{"formula": "O3 on the bare silver (111) surface", "case": "coverage 0.87 per nm², intact", "xc": "vdW-DF2", "shortest bond from adsorbate O to surface Ag [Å]": 2.28}